First-principles data

Task: estimate the PBEsol on rescaled r2SCAN geometries result for P at a vacancy trap on the Rh sublattice of rhodium silicide in Pnma (P next to 5 Rh and 3 Si, one Si atom moved from its own site to a site of Rh) (remark: not checked against measurements; the lowest interstitial has a host atom off its site, which may take a high barrier to reach; in the undisturbed crystal it would dissolve less, bind to vacancies more strongly and perhaps move faster).
Answer: interstitial P–vacancy binding energy without zero-point correction (positive = attractive) 2.68 eV and vacancy trap binding energy for the phosphorus interstitial (attraction positive, r2SCAN ZPVE included) 2.68 eV

Task: estimate the PBEsol on rescaled r2SCAN geometries result for P at a vacancy trap on the Ni sublattice of Al3Ni2 in P-3m1 (P next to 8 Al and 3 Ni) (remark: not checked against measurements).
Answer: interstitial P–vacancy binding energy without zero-point correction (positive = attractive) 0.81 eV and vacancy trap binding energy for the phosphorus interstitial (attraction positive, r2SCAN ZPVE included) 0.82 eV